compound	symmetry	method	result
K4NiP2S8	P-1	MACE-MPA-0+D3(BJ) (machine-learned potential)	volume 24.6 Å³ per atom
SnZnS2	P-3m1	PET-MAD-S 1.6 (machine-learned potential)	elastic constant C44 23.89 GPa; Poisson's ratio (Hill average) 0.361; longitudinal speed of sound in a polycrystal 4.482 km/s; transverse speed of sound in a polycrystal 2.092 km/s; elastic Debye temperature 257.2 K
InNbF6	Fm-3m	AM05	volume 25.6 Å³ per atom
InGa5P3As3	P3m1	r²SCAN+SOC	calculated smallest direct gap 0.619 eV